Q: What does HSE06+D3(BJ) give for Sn₂ZrHfS₈ (Cm) (remark: doubtful: it includes the strain energy of another functional's geometry)?
A: The ΔH_mix relative to ZrSnS₄ (P3m1) and HfSnS₄ (P3m1) is 0.222 meV per atom.